{"compound": "Ti2NaO4", "space_group": "Imm2, orthorhombic", "method": "PBEsol", "formation energy [eV per atom]": -2.8}
{"compound": "ZnCoZr2", "space_group": "P4/mmm, tetragonal", "method": "r2SCAN", "remark": "not the ground state; doubtful", "formation energy [eV per atom]": -0.2}
{"compound": "Cu2Y2Li", "space_group": "P4/mbm, tetragonal", "method": "HSE06", "remark": "doubtful: it includes the strain energy of another functional's geometry", "formation energy [eV per atom]": -0.1}
{"compound": "SnAlCuSe4", "space_group": "Imma, orthorhombic", "method": "LDA", "remark": "doubtful: it includes the strain energy of another functional's geometry", "formation energy [eV per atom]": -0.5}
{"compound": "Na2MgZrSeS3", "space_group": "C2/m", "system": "C2/m order with 50% unlike pairs", "method": "r2SCAN", "formation energy [eV per atom]": -1.7}
{"compound": "GaAg4", "space_group": "I-42m, tetragonal", "method": "PBEsol", "formation energy [eV per atom]": 0.1}
{"compound": "NiPd2", "space_group": "Pnma, orthorhombic", "system": "FM state", "method": "r²SCAN-L", "remark": "doubtful: it includes the strain energy of another functional's geometry", "formation energy [eV per atom]": 0.0}
{"compound": "AuNi4Hf", "space_group": "F-43m, cubic", "method": "r2SCAN", "formation energy [eV per atom]": -0.4}
{"compound": "TiSiC2", "space_group": "P63mc", "method": "MACE-MPA-0 (machine-learned potential)", "formation energy [eV per atom]": -0.1}
{"compound": "KSeO4", "space_group": "P-1, triclinic", "method": "PBEsol", "formation energy [eV per atom]": -1.0}
{"compound": "TaMo6", "space_group": "Fmmm", "method": "r2SCAN", "formation energy [eV per atom]": 0.0}
{"compound": "La2PAs", "space_group": "P4/mmm, tetragonal", "method": "r²SCAN+D4", "formation energy [eV per atom]": -1.8}
{"compound": "Mo5CrN6", "space_group": "C2/m", "method": "r²SCAN+rVV10", "formation energy [eV per atom]": -0.4}
{"compound": "Cr2CN", "space_group": "Ama2, orthorhombic", "method": "LDA", "remark": "doubtful: it includes the strain energy of another functional's geometry", "formation energy [eV per atom]": -0.5}
{"compound": "Al2SeS", "space_group": "P2/m, monoclinic", "method": "PET-MAD-S 1.6 (machine-learned potential)", "formation energy [eV per atom]": -0.9}
{"compound": "FeVAs2", "space_group": "Pmc21, orthorhombic", "method": "PBEsol", "formation energy [eV per atom]": -0.4}
{"compound": "Co6Rh3PtRu4", "space_group": "Pm, monoclinic", "method": "SevenNet-l3i5 (machine-learned potential)", "formation energy [eV per atom]": 0.1}
{"compound": "HgCd3Se2Te2", "space_group": "R3m", "method": "PBEsol", "formation energy [eV per atom]": -0.4}
{"compound": "CBrN", "space_group": "R3m, rhombohedral", "measured": "CBrN (Pmmn): formation enthalpy = 33.58 kcal/mol (298 K)", "method": "MACE-MPA-0+D3(BJ) (machine-learned potential)", "formation energy [eV per atom]": 0.3}
{"compound": "ZnCuPt2", "space_group": "Cmmm, orthorhombic", "method": "PET-OMAD-S (machine-learned potential)", "formation energy [eV per atom]": -0.4}
{"compound": "TiWN", "space_group": "P4/nmm", "method": "PBEsol", "formation energy [eV per atom]": -1.1}
{"compound": "Ga8Te3Se", "space_group": "Amm2, orthorhombic", "method": "HSE06", "remark": "doubtful: it includes the strain energy of another functional's geometry", "formation energy [eV per atom]": -0.1}
{"compound": "Ag2Cr2TiSe6", "space_group": "P-31m", "method": "r2SCAN", "remark": "doubtful: it includes the strain energy of another functional's geometry", "formation energy [eV per atom]": -0.7}
{"compound": "Hg3Cd3S2Te4", "space_group": "Pm, monoclinic", "method": "r2SCAN", "formation energy [eV per atom]": -0.4}